[optB86b-vdW on r²SCAN geometries] OsAl (Pm-3m), dissolved Ag, rich limits set by the pure elements or spontaneous vacancies, ignoring other compounds (remark: the same calculation in r2SCAN missed its lab check; this route is in doubt): Os-rich equilibrium activation enthalpy of diffusion via V_Os, with its most stable site as the zero of energy = 4.08 eV, activation energy for Al-vacancy-mediated diffusion at equilibrium under Os-rich conditions, referenced to the most stable site = 6.83 eV, activation energy for Os-vacancy-mediated diffusion at equilibrium under Al-rich conditions, referenced to the most stable site = 3.34 eV, Al-rich equilibrium activation enthalpy of diffusion via V_Al, with its most stable site as the zero of energy = 9.04 eV